DFT results

bare TiN(100), reaction AlMe3 → C3H8Al* + H* (by C-H scission, with the H going to the surface's N; AlMe3 = trimethylaluminium), 1.16 nm² cell by r2SCAN+rVV10 (remark: this method missed its lab check on barriers) → activation barrier from the adsorbed state 1.50 eV, TS energy relative to separated reactants -0.65 eV
gas-phase reaction NiBr2 → NiBr + Br by a collision-limit estimate on PBE0-D3(BJ) (remark: not checked against measurements) → maximum possible log10 k∞ at 200 °C, k∞ in s⁻¹ -18.1, maximum possible log10 k∞ at 300 °C, k∞ in s⁻¹ -12.0, maximum possible log10 k∞ at 400 °C, k∞ in s⁻¹ -7.8
monoclinic HfO2 in P2_1/c, N dopant on an O site, charge 0, spin 1/2, on the O site with 3 Hf at a mean 2.08 Å, about C1 symmetry, nucleus: Hf with 6 O at 2.05 to 2.27 Å and 1 N at 2.11 Å, 2.11 Å from the atom with the most spin by HSE06 hybrid DFT (remark: this charge is never the stable one; the isotropic part lacks core polarization) → smallest-magnitude principal value of the ¹⁷⁷Hf hyperfine tensor -19.2 MHz, hafnium-177 hyperfine interaction tensor eigenvalue with the middle absolute value -23.7 MHz, principal component of A(¹⁷⁷Hf) with the largest absolute value -24.8 MHz
free-standing Hf0.5Zr0.5O2 slab (parent phase: antipolar orthorhombic Pbca, orientation: (100), cation layers: 5), Miller indices referred to a 10.0 × 5.2 × 5.1 Å cell, alternating Hf and Zr planes, clean surface by r2SCAN+rVV10 (remark: not checked against measurements; the k-mesh can miss a band edge) → ionization energy (IE) on the side with the higher vacuum energy 7.47 eV, ionisation energy on the lower-vacuum-level side 7.18 eV, electron affinity χ on the side with the higher vacuum level 3.51 eV, electron affinity χ at the face with the lower vacuum level 3.22 eV, calculated energy gap (counting any surface states) 3.96 eV